{"formula": "CuGd2RbS4", "sg": "Cmcm, No. 63", "xc": "r²SCAN", "shear modulus [GPa]": 32.8, "elastic modulus (E) [GPa]": 82.4, "Poisson's ratio": 0.25, "density ρ [g cm⁻³]": 5.13, "bulk modulus B [GPa]": 55.9, "universal anisotropy factor A_U": 0.28}
{"formula": "AgCuSb2Se4", "sg": "C2, No. 5", "xc": "r²SCAN+rVV10", "shear modulus [GPa]": 14.1, "elastic modulus (E) [GPa]": 37.5, "Poisson's ratio": 0.33, "density ρ [g cm⁻³]": 6.19, "bulk modulus B [GPa]": 27.6, "universal anisotropy factor A_U": 3.4}
{"formula": "Co2Si2Th", "sg": "I4/mmm, No. 139", "xc": "r²SCAN", "shear modulus [GPa]": 92.2, "elastic modulus (E) [GPa]": 231, "Poisson's ratio": 0.25, "density ρ [g cm⁻³]": 8.62, "bulk modulus B [GPa]": 157, "universal anisotropy factor A_U": 0.13}
{"formula": "AsGaOSr", "sg": "P63mc, No. 186", "xc": "r²SCAN", "shear modulus [GPa]": 38.4, "elastic modulus (E) [GPa]": 96.4, "Poisson's ratio": 0.25, "density ρ [g cm⁻³]": 4.97, "bulk modulus B [GPa]": 64.1, "universal anisotropy factor A_U": 0.11}
{"formula": "F6InY", "sg": "Fm-3m, No. 225", "xc": "r²SCAN", "shear modulus [GPa]": 33.2, "elastic modulus (E) [GPa]": 88.2, "Poisson's ratio": 0.33, "density ρ [g cm⁻³]": 3.45, "bulk modulus B [GPa]": 86.3, "universal anisotropy factor A_U": 8.0}
{"formula": "Ba5Bi2O2", "sg": "C2/m, No. 12", "xc": "r²SCAN+rVV10", "shear modulus [GPa]": 14.6, "elastic modulus (E) [GPa]": 37.7, "Poisson's ratio": 0.29, "density ρ [g cm⁻³]": 6.13, "bulk modulus B [GPa]": 29.5, "universal anisotropy factor A_U": 2.8}
{"formula": "AsNb3Te3", "sg": "P63/m, No. 176", "xc": "r²SCAN", "shear modulus [GPa]": 47.7, "elastic modulus (E) [GPa]": 117, "Poisson's ratio": 0.23, "density ρ [g cm⁻³]": 7.16, "bulk modulus B [GPa]": 71.6, "universal anisotropy factor A_U": 0.27}
{"formula": "BaHfSb2", "sg": "R-3m", "xc": "r²SCAN+rVV10", "shear modulus [GPa]": 30.7, "elastic modulus (E) [GPa]": 77.9, "Poisson's ratio": 0.27, "density ρ [g cm⁻³]": 7.30, "bulk modulus B [GPa]": 55.6, "universal anisotropy factor A_U": 2.2}